Computed values

crystal & symmetry & case & method & T_C (linear response) [K] & expt. \\
\hline
B2 FeCo & Pm-3m & transition: Curie & r2SCAN linear response, Monte Carlo & 2355 & Curie temperature = 980 °C (ordered cubic, CsCl type) \\
Fe4Zn5 & I4/mmm & transition: Curie & r2SCAN linear response, Monte Carlo & 1013 & - \\